DFT results

Within r2SCAN+rVV10, H-terminated 4H-SiC(0001) (one H per top Si) with 3.1 H per nm² replaced by Br (surface area of 0.98 nm² per cell) (remark: on the hexagonally stacked one of this polytype's two terraces) is found to have a N$_{broken}$ (back bonds, per cell) of 0.

initially bare α-quartz SiO2(0001), closed by siloxane bridges, after replacing 0.7 O per nm² by S (surface area of 1.44 nm² per cell) was studied in r2SCAN+rVV10, where its N$_{broken}$ (back bonds, per cell) equals 0.